Calculated properties

crystal  space group  case  theory  d$_{NN}$(C–P) at q = +2 [Å]  d$_{NN}$(C–P) at q = +1 [Å]  d$_{NN}$(C–P) at q = 0 [Å]  d$_{NN}$(C–P) at q = -1 [Å]  d$_{NN}$(C–P) at q = -2 [Å]
ordered Ga$_{0.25}$Al$_{0.75}$P  P$\bar{4}$3m  point defect C$_\text{i}$, chemically ordered alloy  DD-RSH-CAM  1.62  1.65  1.70  1.76  1.84